Q: What does r2SCAN give for a (110) surface slab of cadmium(II) oxide (about 11 Å thick, with Hg for the outermost Cd)?
A: The D(E) averaged from about 0.2 eV below to about 0.2 eV above EF is 0.126 states/eV per atom.

Q: What does PBEsol give for the Mg2YGa4(0 0 1) surface (space group #15) (8.7 Å film)?
A: The D(E) averaged from about 0.2 eV below to about 0.2 eV above EF is 0.563 states/eV per atom.

Q: What does HSE06 give for the HfPdCuIn(1 1 0) surface (space group #216) (6.8 Å film)?
A: The D(E) averaged from about 0.2 eV below to about 0.2 eV above EF is 0.547 states/eV per atom.

Task: estimate the MGGAC result for the HfAlC2(1 1 0) surface (space group #123) (6.8 Å film).
Answer: D(E) averaged from about 0.2 eV below to about 0.2 eV above EF 0.612 states/eV per atom

Task: estimate the HSE06 result for the Ti4Al3(0001) surface (space group #176) (9.0 Å film).
Answer: D(E) averaged from about 0.2 eV below to about 0.2 eV above EF 0.578 states/eV per atom

Q: What does r2SCAN give for CrIrCo2 (space group #63) (remark: doubtful)?
A: The D(E) averaged from about 0.2 eV below to about 0.2 eV above EF is 0.623 states/eV per atom, the spin polarization around the Fermi energy is -54.53 % and the largest local magnetic moment (spin contribution) is 2.425 μ_B.

Q: What does HSE06 give for a (100) surface slab of Ti2PtNi2 (about 10 Å thick (on the ordered crystal's own axes))?
A: The D(E) averaged from about 0.2 eV below to about 0.2 eV above EF is 0.369 states/eV per atom.

Q: What does PBEsol give for CeIrGe3 (space group #107) (remark: doubtful)?
A: The D(E) averaged from about 0.2 eV below to about 0.2 eV above EF is 1.813 states/eV per atom.

Task: estimate the vdW-DF-C09 result for the LaAg3Zn2(10-10) surface (space group #194) (11.8 Å film).
Answer: D(E) averaged from about 0.2 eV below to about 0.2 eV above EF 0.482 states/eV per atom

Task: estimate the LDA (VWN) result for Y2Zr2N3 (space group #12).
Answer: D(E) averaged from about 0.2 eV below to about 0.2 eV above EF 0.368 states/eV per atom

Q: What does vdW-DF3-opt2 give for the BaGa3(10-11) surface (space group #194) (14.5 Å film)?
A: The D(E) averaged from about 0.2 eV below to about 0.2 eV above EF is 0.640 states/eV per atom.

Q: What does HISS give for NbRu3Co2Al4 (space group #99)?
A: The D(E) averaged from about 0.2 eV below to about 0.2 eV above EF is 0.263 states/eV per atom.

Q: What does r2SCAN give for the (010) surface of TaNb2Mo3 (space group Amm2) (8.0 Å film)?
A: The D(E) averaged from about 0.2 eV below to about 0.2 eV above EF is 0.948 states/eV per atom.

Task: estimate the r2SCAN result for a (110) surface slab of LaYRuCu (about 7 Å thick).
Answer: D(E) averaged from about 0.2 eV below to about 0.2 eV above EF 0.684 states/eV per atom

Task: estimate the r2SCAN result for the LaNiSi2(11-20) surface (space group #166) (3.9 Å film).
Answer: D(E) averaged from about 0.2 eV below to about 0.2 eV above EF 0.873 states/eV per atom

Task: estimate the HSE06 result for the Pd4Te(1 0 1) surface (space group #114) (7.9 Å film).
Answer: D(E) averaged from about 0.2 eV below to about 0.2 eV above EF 0.511 states/eV per atom

Q: What does AM05 give for the (010) surface of Ca3Cu4Si2 (space group C2/m) (6.0 Å film)?
A: The D(E) averaged from about 0.2 eV below to about 0.2 eV above EF is 0.741 states/eV per atom.

Task: estimate the PBEsol result for YSc2S3 (space group P-3m1).
Answer: D(E) averaged from about 0.2 eV below to about 0.2 eV above EF 0.465 states/eV per atom, modulus of rigidity (Hill average) 55.57 GPa, VRH-averaged elastic modulus E 142.2 GPa, elastic stiffness constant C11 177.6 GPa, elastic stiffness constant C12 56.71 GPa and elastic stiffness constant C13 87.16 GPa

Task: estimate the r2SCAN result for the (11-20) surface of LaPd2Ga (space group R-3m) (13.1 Å film).
Answer: D(E) averaged from about 0.2 eV below to about 0.2 eV above EF 0.574 states/eV per atom

Q: What does PBEsol give for the Au5Zn2Al2(0 0 1) surface (space group #12) (10.4 Å film)?
A: The D(E) averaged from about 0.2 eV below to about 0.2 eV above EF is 0.255 states/eV per atom.

Task: estimate the HISS result for Ta5W4Zn (space group #123).
Answer: D(E) averaged from about 0.2 eV below to about 0.2 eV above EF 0.523 states/eV per atom

Task: estimate the PBEsol result for the Ca2AuGe2(0 1 0) surface (space group #12) (4.4 Å film).
Answer: D(E) averaged from about 0.2 eV below to about 0.2 eV above EF 0.668 states/eV per atom

Q: What does HSE06 give for the Rh2B(0 0 1) surface (space group #58) (6.3 Å film)?
A: The D(E) averaged from about 0.2 eV below to about 0.2 eV above EF is 0.558 states/eV per atom.

Q: What does HSE12s give for the MgIn2As2(10-10) surface (space group #194) (10.5 Å film) (remark: doubtful)?
A: The D(E) averaged from about 0.2 eV below to about 0.2 eV above EF is 0.531 states/eV per atom.